gaseous AlCl3(NCMe), name: (acetonitrile)trichloroaluminium by binary-encounter-Bethe (BEB) theory on Hartree-Fock orbitals with an ωB97M-V threshold (remark: this method missed its lab check) => peak electron-impact TICS 17.6 Å²
clean (100) surface of MgO, ligand transfer O* + SiF4 → O-SiF3* + F*, which hands F to a top Mg atom (originally bonded to 5 O), 1.41 nm² cell by RPBE//r2SCAN+rVV10 (remark: not checked against measurements; a higher saddle may lie on the way; a lower path may exist; the saddle covers only a later part of the step; the saddle may be that of another motion) => forward activation barrier starting from the adsorbed reactant 1.24 eV, saddle-point energy relative to the separated reactants 0.71 eV, max_(i<j) (Ej − Ei) along the reaction path 1.29 eV
additional molybdenum atom in the amorphous Hf2Si2O5N2 matrix, mean over cells' lowest sites by PBEsol on r2SCAN geometries (remark: not checked against measurements; a learned potential made the glass; this method may prefer other sites) => ε(0/2+) − Ev 1.79 eV
clean Si(001)-(2×1) under +3.0% biaxial strain, neutral Te atom on Si's site, 2.51 nm² cell by r2SCAN+rVV10 (remark: this method missed its lab check; includes a rearrangement of the surface) => ΔE_seg (L9 → L1, surface layer), <0 favourable -3.00 eV, energy change on moving the atom from the ninth to the second layer -1.18 eV, segregation energy from layer 9 to layer 4 (beneath a dimer row), negative if favorable -1.82 eV
zinc-blende Si0.5Ge0.5, v_Si-Ga_Si pair, an ordered alloy, charge 0, spin 1/2, about C1 symmetry, nucleus: Ge with 2 Si at 2.43 to 2.45 Å and 1 Ga at 2.56 Å, 3.63 Å from the atom with the most spin by DD-PBE0 on HSE06 geometries => site spin magnetisation (Voronoi-cell integration) 0.049 electrons
OH-bearing amorphous Al2O3 in reconstructed form, with OH exchanged for Cl at 5.4 per nm², recoil ejection of AlCl from the surface, kick along the outward normal to the group fragment of 1 Al and 1 Cl as a whole with ligands that it shared with its neighbours, which has 3 Al-O and 1 Cl-Al bonds to the surface and whose Al lies 3.80 Å below the highest atom, 1.11 nm² cell at 0 K by r2SCAN+rVV10 on r2SCAN geometries (remark: not checked against measurements; a learned potential made the glass) => frozen-atom removal energy (to take neutral fragment of 1 Al and 1 Cl far away with every atom frozen) 12.59 eV
zinc on the hafnium site near the interface of a-HfO2 on a-In3GaZn2O8, 0.9 Å into the amorphous HfO2 from interface 2, at a site bonded to 8 O, Fermi level at the VBM of amorphous In3GaZn2O8, against hcp Zn and hcp Hf by HISS (remark: one site in one model; includes a wider rearrangement of the stack; not converged with the cell's size; a hybrid's energy for a metal is a doubtful reference; not checked against measurements) => E_f (q = +2) 6.84 eV
a-InGaO (In:Ga = 1:5), O atom (bonded to 1 In and 2 Ga; 3.05 Å from the defect) at interstitial H (charge +1; as a hydroxyl; nearest metals Ga at 2.3 Å, Ga at 2.5 Å, In at 2.5 Å, Ga at 2.6 Å and Ga at 3.0 Å) by HSE06 on r2SCAN geometries (remark: such values missed their lab check; a learned potential made the glass) => oxygen-17 quadrupolar coupling C_Q 4.26 MHz